| formula | symmetry | system | method | calculated direct gap E_g,dir [eV] |
|---|---|---|---|---|
| Rb3AuSn4 intermetallic | Pmmn | (1 0 0)-oriented surface, 17.7 Å film | HSE06 | 0.552 |
| LaCuS2 | P3m1 | (11-20) surface, 12.1 Å film | r²SCAN+rVV10 | 1.992 |
| InAl2P2As | - | (100) slab, about 8 Å thick (on the ordered crystal's own axes), with Sb for the outermost As | HSE06 | 1.834 |
| PdSe (palladium monoselenide) | P42/mmc | (1 0 1)-oriented surface, 9.5 Å film | HSE06 | 1.060 |